Calculated properties

r2SCAN run on Ti2AlC (titanium aluminum carbide) (space group P6_3/mmc), Mn+1AXn (MAX) phase, pulled along [10-10], remaining stress components fully relaxed (remark: past the first instability in r2SCAN) finished: transverse strain perpendicular to the loading direction and to [-12-10] at 15% tensile strain = -2.7 %, transverse strain perpendicular to the loading direction and to [-12-10] at 17.5% tensile strain = -3.2 %, transverse strain perpendicular to the loading direction and to [-12-10] at 20% tensile strain = -3.8 %, transverse strain perpendicular to the loading direction and to [-12-10] at 22.5% tensile strain = -4.5 %, transverse strain perpendicular to the loading direction and to [-12-10] at 25% tensile strain = -5.7 %
RPBE//r2SCAN+rVV10 run on OH-covered wurtzite ZnO(0001) with 5.6 bridging OH groups per nm², reaction O-H* + In(acac)3 → O-In(acac)2* + Hacac (first ligand exchange), slab model with a 1.08 nm² lateral cell (remark: r2SCAN+rVV10 missed its lab check on barriers; a higher saddle may lie on the way; the polar slab has an unscreened field) finished: overall energy barrier including desorption (largest rise from any state to a later one) = 1.70 eV
collision-limit rate theory on PW6B95-D3(BJ)//ωB97X-D3(BJ) run on protonolysis reaction HfHF3(g) + H2(g) → HfH2F2(g) + HF(g) (remark: the same calculation in ωB97M-V missed its lab check on rates; no saddle was found, and the real rate may be far lower) finished: log10 of an upper bound on the high-pressure-limit rate coefficient in cm³ molecule⁻¹ s⁻¹ at 100 °C = -39.0, log10 of an upper bound on the high-pressure-limit rate coefficient in cm³ molecule⁻¹ s⁻¹ at 200 °C = -32.4, log10 of an upper bound on the high-pressure-limit rate coefficient in cm³ molecule⁻¹ s⁻¹ at 300 °C = -28.1, log10 of an upper bound on the high-pressure-limit rate coefficient in cm³ molecule⁻¹ s⁻¹ at 400 °C = -25.1
PBEsol run on interphase-boundary diffusion of Mg along coincidence-matched Cu(111)/O-terminated α-quartz SiO2(0001), coincidence-site match of 4:1 surface cells, θ = 0°, SiO2 strain 2.8%, 2.8% (remark: the same calculation in r2SCAN missed its lab check; an idealized interface; the defect probably lies lower away from the interface; may depend on the cell's width) finished: Q = E_f + Em along [1-21] (E_f = 0 if no defect must form) = 2.04 eV, activation energy difference relative to bulk diffusion, along the easiest direction = 0.01 eV, minimum Qgb plus segregation energy, relative to lattice diffusion = -3.17 eV
ωB97M-V//r2SCAN+rVV10 run on N2H4/fluorinated β-Ga2O3(010) (F_t 2.9 nm⁻², F_br 8.7 nm⁻²), undissociated, 0.73 molecules/nm² (remark: not checked against measurements; the surface is metastable, as it has a lower form; a bond of the surface opens) finished: electronic adsorption energy ΔE_ads, exothermic negative = -2.20 eV
r2SCAN run on A-type lanthana, (Y_La + O_i) complex, charge 0, at a 6-fold site of O, C1 symmetry, local vibrational mode: the only one, mainly a stretch of O-O (remark: its lab check passed, but had no case like this) finished: harmonic wavenumber = 928 cm^-1, ¹⁸O-labelled mode wavenumber in the harmonic approximation (label replacing the ¹⁶O of the defect) = 901 cm^-1, harmonic wavenumber after ¹⁶O → ¹⁸O isotope substitution at an O site 1.46 Å from the defect O atom = 902 cm^-1
HISS run on defect complex V_O + 2 F near the heterointerface of an amorphous Al2O3 film on amorphous InGaZnO4, at a depth of 0.2 Å in amorphous InGaZnO4 from interface 1 (remark: one site in one model; a metastable level in HSE06; involves a charge at which the stack's own anions bond to each other; the same calculation in HSE06 missed its lab check) finished: Et − Ev (+2/+1), a-InGaZnO4 = 2.27 eV
r2SCAN with HSE06 band edges + a polaron self-interaction correction run on InAlP2 (indium aluminum phosphide) (space group P-4m2), Zr_Al defect (remark: less sure for a partly filled d or f shell; this method missed its lab check) finished: (0/+1) charge transition level above the VBM = 1.45 eV, (0/+1) charge transition level below the CBM = 0.82 eV
PBEsol run on (101)-oriented alpha-cristobalite SiO2 with 4.9 Q3 Si-OH surface sites per nm², band of the symmetric N-C stretch of CH3 bonded to N (mixed with the rock of CH3 bonded to N; Si-N stretch of N bonded to two C and Si; the higher in wavenumber of 2 such; one mode per cell) at the reacting site after the step O-H* + SiMe2(NMe2)2 → O-SiMe(NMe2)2* + CH4, computational cell 1.6 nm² in area (remark: not checked against measurements; the product may have lower forms; rough, from few k-points) finished: in-plane infrared intensity Ix + Iy per cell = 96 km/mol
LDA run on AbbA BccB-stacked parallel GaSe bilayer, under a normal load of 8 GPa, stacking sequence read from the bottom, uppercase = anion (remark: not checked against measurements) finished: interlayer spacing d (between the facing atomic planes) = 2.488 Å, electrostatic potential of the top vacuum region relative to the bottom one = -73.2 mV, wavenumber of the rigid-layer shear mode = 33.4 cm^-1, rigid-layer breathing mode frequency = 58.2 cm^-1, site-averaged interlayer electrostatic potential difference φ_upper − φ_lower = -76.8 mV
r2SCAN run on amorphous oxide with a metal composition of In:Ga:Zn = 3:2:1, O atom (bonded to 1 In and 2 Ga; 2.64 Å from the defect) at interstitial H (charge -1; as H on metal; nearest metals In at 1.8 Å, In at 1.9 Å, Ga at 2.9 Å, Ga at 3.0 Å and Ga at 3.1 Å) (remark: not checked against measurements; a learned potential made the glass; usually not the lowest form at this charge; includes a lasting rearrangement of the glass; without the cell's charged background, about 0.2 eV higher per unit of positive charge; with the core hole its sign may differ) finished: ΔEB(O 1s, initial state) with respect to the pristine-film O average = 0.21 eV, O 1s binding energy shift in the initial-state approximation, relative to the same atom without the defect = -0.18 eV
r2SCAN run on anatase (titania), Au_i defect, lowest-energy structure on the migration pathway (remark: not checked against measurements) finished: P_min (q = +1, EF at VBM), lowest principal value of the elastic dipole tensor Pij (P > 0 for expansion) = 11.7 eV, middle principal elastic dipole moment at charge +1, Fermi level at VBM (sign convention: positive expands the crystal) = 14.6 eV, highest principal component of the elastic dipole tensor, P_max (charge state +1, Fermi level at the valence band maximum, positive for expansion of the host) = 15.2 eV
B3LYP-D4/C-PCM run on fourth intermediate in the aqueous cleavage of the Si-O bond of SiF3-OSiH3 (a cluster model of SiO2) by OH⁻, 6 further explicit waters, etchant at 1 mol/L, associative path; at this point: adduct finished: Si–O distance to the leaving group = 1.975 Å
PBEsol run on OH-terminated amorphous InGaZnO4 (6.9 OH nm⁻²), band of the Ga-O stretch of O bonded to three Ga and Zn (mixed with the Zn-O stretch of O bonded to three Ga and Zn; one mode per cell) at the reacting site before the step O-GaMe2* + H2O → O-GaMe(OH)* + CH4 (earlier: GaMe3 binds at O-H and loses Me as CH4), computational cell 1.2 nm² in area (remark: not checked against measurements; one small patch, and a learned potential made the glass; noisy force constants; less sure, as it couples to atoms that were held) finished: infrared intensity per cell for polarization perpendicular to the surface = 0.3 km/mol
PBEsol run on V/Pd(100) (single adatom) finished: nearest-neighbour distance to Pd at the saddle point for the most facile hop = 2.17 Å, height above the topmost atom of the clean surface at the saddle point of the lowest-barrier hop = 1.42 Å, Bader charge at the transition state for the most favourable hop = 0.96 e, abs(ms) of the adatom from Hirshfeld partitioning, saddle point of the lowest-barrier hop = 1.73 μ_B
harmonic transition-state theory on optB88-vdW//rev-vdW-DF2 run on surface reaction Al(CH3)3(ads) → Al(CH3)2(ads) + CH3(ads) on Al/Rh-terminated RhAl(110) with preadsorbed Rh at a coverage of 15.8 nm⁻², slab area 1.01 × 10⁻¹⁴ cm² per cell (remark: the same calculation in rev-vdW-DF2 missed its lab check on clean surfaces' barriers; a bond is so stretched that an adsorbate may be little more than its pieces; an adsorbed state may be short-lived; it may split as it lands; only an estimate, as no saddle converged; further bonds break past the saddle) finished: lg(k_fwd/s⁻¹) at 200 °C = 11.8, lg(k_fwd/s⁻¹) at 300 °C = 11.9, lg(k_fwd/s⁻¹) at 400 °C = 12.1